Crystal	Space group	System	Theory	Remark	Result	experimental value
rhombohedral Ca₄N₂HBr	#166	-	DFT (PBEsol)	-	elastic tensor component C33 88.74 GPa; elastic tensor component C44 32.62 GPa; Poisson's ratio (Voigt–Reuss–Hill average) 0.219; longitudinal sound velocity vl (polycrystalline) 5.931 km/s; aggregate shear-wave velocity VS 3.556 km/s; ΘD (elastic) 449.2 K	-
CeHI2	R3m	-	rVV10	-	E_f -1.45 eV/atom	-
orthorhombic KPrCdSe₃	#63	-	MACE-MPA-0 (machine-learned potential)	-	E_f -1.35 eV/atom	-
rhombohedral Zr₂IrRu₃	#166	biaxially strained by +1.5% in the (0001) plane	r2SCAN meta-GGA	doubtful: the average over energy may be far from the value at the Fermi level itself, and can even change the other way	DOS near EF (about ±0.2 eV) 1.137 states/eV per atom	-
monoclinic C₈H₄N₂Se₂	#14	P = 1.5 GPa	DFT-LDA	-	theoretical smallest valence-to-conduction band gap at the same k-point 2.631 eV	-
tetragonal barium iron niobate (Ba₂FeNbO₆)	#123	initial symmetry P4/mmm	HSEsol	-	maximum local spin moment 4.226 μB	-
orthorhombic Zr₂NbRh₂	#71	-	PET-OMat-S (machine-learned potential)	without LO-TO splitting	highest optical phonon frequency at Γ 243 cm-1	-
tetragonal Ta₄CrW₃N₄	#107	biaxially strained by +3% in the (001) plane, cell otherwise fixed	v2-sregTM	-	theoretical bandgap 0.00 eV	-
vacancy-ordered double perovskite Cs2PtCl6	Fm-3m	+1.6% uniaxial strain along [110], other dimensions held	DFT (PBEsol)	-	energy relative to the unstrained structure 0.269 meV per atom; uniaxial stress σ (positive in tension) 0.312 GPa	-
tetragonal CaRuFeP₂	#119	-	DFT (PBEsol)	-	unit-cell edge length a 3.918 angstrom; cell length c 9.656 angstrom; mass density 5.803 g/cm³; average nearest-neighbor distance ⟨dNN⟩ 2.420 angstrom	-
orthorhombic NbCu₂	#71	-	r2SCAN meta-GGA	without LO-TO splitting	highest optical phonon frequency at Γ 229 cm-1	-
ZrPdAuIn	F-43m	+2% biaxial strain in the (111) plane	r²SCAN-L	-	theoretical bandgap 0.00 eV	-
trigonal molybdenum hexafluoride (MoF₆)	#162	P = 1.5 GPa	HSE06+D3	-	unit-cell edge length a 4.885 angstrom; cell length c 4.599 angstrom; mass density 3.668 g/cm³; average nearest-neighbor distance ⟨dNN⟩ 1.820 angstrom; shortest Mo nearest-neighbour distance 1.820 angstrom; maximum distance from Mo to its first-shell neighbors 1.820 angstrom	MoF6 (orthorhombic, Pnma) at ambient pressure: density 3.393 g/cm³ (173.83 K)
monoclinic W₃Se₄STe	#8	-	optPBE-vdW	-	mean atomic volume 22.2 Å³/atom	-
monoclinic CoRuP₂	#11	-0.5% [010] uniaxial strain	r2SCAN meta-GGA	-	mean atomic volume 12.5 Å³/atom	-
trigonal Ba₃SSe₂	#164	biaxially strained by +2% in the (112̄0) plane, cell otherwise fixed	GLLB-SC	-	theoretical smallest valence-to-conduction band gap at the same k-point 4.374 eV	-
orthorhombic vanadium monoselenide (VSe)	#63	-	PBE0-1/3	-	maximum local spin moment 2.558 μB	-
CrFeCo4Al2	R-3m	-	DFT (PBEsol)	-	mean atomic volume 11.2 Å³/atom	-
triclinic CH₈N₄O₄Se	#2	-	vdW-DF2	-	theoretical bandgap 4.14 eV	-
cubic TaAg₃	#225	-	DFT (PBEsol)	-	mean atomic volume 16.7 Å³/atom	-
rhombohedral Nb₅Cr₂	#166	-	PET-OMat-S (machine-learned potential)	-	minimum optical phonon frequency ω_min at the Γ point (imaginary modes negative) 136.8 cm-1	-
tetragonal Fe₅RhPd₂	#139	-	DFT (PBEsol)	-	mass density 9.692 g/cm³; average nearest-neighbor distance ⟨dNN⟩ 2.601 angstrom; unit-cell edge length a 5.334 angstrom; cell length c 7.166 angstrom; ⟨d⟩ from the Pd site to its 12 NNs 2.623 angstrom	-
cubic IrSn₂	#225	biaxially strained by +1.5% in the (110) plane, cell otherwise fixed	HSE12s	-	theoretical bandgap 0.00 eV	unstrained IrSn2 (Fm-3m): band gap 0 eV (a metal, no gap)
tetragonal HfTaGe	#129	P = 7.5 GPa	r2SCAN meta-GGA	-	unit-cell edge length a 3.777 angstrom; cell length c 7.349 angstrom; mass density 13.69 g/cm³; average nearest-neighbor distance ⟨dNN⟩ 2.705 angstrom; shortest Ge nearest-neighbour distance 2.722 angstrom; maximum distance from Ge to its first-shell neighbors 2.763 angstrom	-
tetragonal Y₅CoLi₄	#123	-	PET-OMat-S (machine-learned potential)	-	minimum optical phonon frequency ω_min at the Γ point (imaginary modes negative) 41.90 cm-1	-
α-copper gallium oxide	-	+1.12% [11̄00]/[0001] shear strain	HSE06 hybrid DFT	-	average nearest-neighbor distance ⟨dNN⟩ 1.893 angstrom; shortest Cu nearest-neighbour distance 1.859 angstrom; maximum distance from Cu to its first-shell neighbors 1.859 angstrom	-
CaCoRh4P2	Immm	-	DFT (PBEsol)	-	DOS near EF (about ±0.2 eV) 0.604 states/eV per atom	-
tetragonal NdPd₂Sn₂	#139	-1% [100] uniaxial strain	DFT (PBEsol)	-	maximum local spin moment 3.180 μB; energy relative to the unstrained structure -0.194 meV per atom; uniaxial stress σ (positive in tension) -0.569 GPa	-
Pb2Hf2ZrO8	C2/m	-	evGW0@PBEsol	-	theoretical smallest valence-to-conduction band gap at the same k-point 5.059 eV	-
Ru6Al5Si	Cmmm	-	HSE06 hybrid DFT	-	DOS near EF (about ±0.4 eV) 0.534 states/eV per atom	-
cubic V₇Ni	#229	-	DFT (PBEsol)	-	mean atomic volume 12.5 Å³/atom	-
V4CoNi3Si4	Pmm2	-	HISS	-	theoretical bandgap 0.00 eV	-